Computed values

## freestanding Hf0.5Zr0.5O2 membrane with (011) faces and 8 cation layers, derived from the monoclinic P21/c polymorph, Hf and Zr in alternate planes, with 1 NH3 taken up on each face per 38 Å² cell
one-shot HSE06 on r2SCAN+rVV10 orbitals and geometries results
remark: not checked against measurements; sensitive to the arrangement of H; the k-mesh can miss a band edge
electron affinity (from the bulk band edge, face with the higher vacuum level): 1.44 eV
electron affinity (from the bulk band edge, face with the lower vacuum level): 1.41 eV

## free-standing fluorite-type CeO2 (Fm-3m) nanosheet with (100) faces and 6 cation layers, with 1 × (O replaced by 2 Cl) on each face per 29 Å² cell
one-shot HSE06 on r2SCAN+rVV10 orbitals and geometries results
remark: not checked against measurements; one-shot gaps come out too wide in this compound; the k-mesh can miss a band edge
electron affinity (from the bulk band edge, mean of both faces): 5.13 eV

## a free-standing (101) film of 6 cation layers cut from rutile (P42/mnm) GeO2, 2×1 cell, with 2 NH3 taken up on each face per 46 Å² cell
r2SCAN+rVV10 results
remark: not checked against measurements; sensitive to the arrangement of H; the k-mesh can miss a band edge
electron affinity (from the bulk band edge, mean of both faces): 3.35 eV

## free-standing (001) slab of tetragonal (P42/nmc) HfO2 with 4 cation layers, indexed on a 3.6 × 3.6 × 5.2 Å cell, with 2 × (O replaced by 2 F) on each face per 25 Å² cell
one-shot HSE06 on r2SCAN+rVV10 orbitals and geometries results
remark: not checked against measurements; the film left that phase as it relaxed, and what it became depends on the search; the k-mesh can miss a band edge
electron affinity (mean of both faces): 2.50 eV

## a free-standing (01-11) film of 6 cation layers cut from hexagonal (P-3m1) La2O3, indexed on a 3.9 × 3.9 × 6.1 Å cell, 2×1 cell, with 2 × (O added as a peroxide) on each face per 55 Å² cell
r2SCAN+rVV10 results
remark: not checked against measurements; the k-mesh can miss a band edge
electron affinity (from the bulk band edge, mean of both faces): 1.94 eV

## isolated slab of 10 cation layers cleaved from bulk rutile TiO2 (P42/mnm) along the (001) plane, 2×2 cell, with 2 × (O replaced by 2 Cl) on each face per 84 Å² cell
one-shot HSE06 on r2SCAN+rVV10 orbitals and geometries results
remark: not checked against measurements; one-shot gaps come out too wide in this compound; the k-mesh can miss a band edge
electron affinity (mean of both faces): 4.84 eV
calculated band gap (counting any surface states): 3.93 eV